Simulation summary

HSE06 gives interstitial C near the interface of SiO2 on the polar faces of 4H-SiC (0.5 Å into the 4H-SiC from interface 1, the Si face, (0001), of 4H-SiC against SiO2, bonded to 2 C + 1 Si at charge +2, bonded to 1 C + 3 Si at charge -2) (remark: one site in one model; one charge is only metastable; a lower state of another sort isn't counted; its depth differs with its charge; this method missed its lab check) a (-1/-2) charge transition level above the VBM of 4H-SiC of 3.23 eV, an energy of the 4H-SiC CBM above the -1/-2 transition level of -0.09 eV, a thermodynamic charge-state transition energy (-1/-2) measured from the valence band top of amorphous SiO2 of 5.41 eV and a trap level (-1/-2) below E_C of a-SiO2 of 2.07 eV.